DFT results

Crystal	Symmetry	Case	Method	Result
trinickel silicide (Ni3Si)	Pm-3m	Ti substituting for Ni (Ti(Ni)), 1 in 24	r²SCAN	lattice constant a 3.488 Å; mean distance from the doped site to its 12 nearest neighbours 2.514 Å; change in volume per atom 2.051 %
1T-silicon ditelluride	-	Pb substituting for Si (Pb(Si)), 1 in 9	r2SCAN+D3(BJ)	lattice constant a 3.827 Å; lattice constant c 6.853 Å; mean distance from the doped site to its 6 nearest neighbours 3.021 Å; change in volume per atom 4.247 %
Ag6La5Sr	-	thin (010)-oriented layer, about 8 Å thick ({110} on the underlying cubic axes)	GGA-PBEsol	lattice constant a 5.327 Å; lattice constant b 7.501 Å; mean distance to the nearest neighbour 3.163 Å; height between the outermost atoms 5.478 Å
Ga2Al2P3As	Cmm2	-	r²SCAN	lattice constant a 7.804 Å; lattice constant b 7.805 Å; lattice constant c 5.513 Å
half-Heusler BiNiSc	-	Sb substituting for Bi (Sb(Bi)), 1 in 8	r²SCAN	lattice constant a 6.193 Å; mean distance from the doped site to its 4 nearest neighbours 2.629 Å; change in volume per atom -0.804 %
HfZr4Zn5	P4/mmm	-	r²SCAN	lattice constant a 3.313 Å; lattice constant c 16.58 Å
wurtz-stannite CdCu2Se4Si	-	Na substituting for Cd (Na(Cd)), 1 in 4	r²SCAN	lattice constant a 8.073 Å; lattice constant b 6.788 Å; lattice constant c 6.580 Å; mean distance from the doped site to its 4 nearest neighbours 2.765 Å; change in volume per atom 0.553 %
BeHg3Te6Zn2	Cm	-	r²SCAN	lattice constant a 16.37 Å; lattice constant b 4.398 Å; lattice constant c 10.66 Å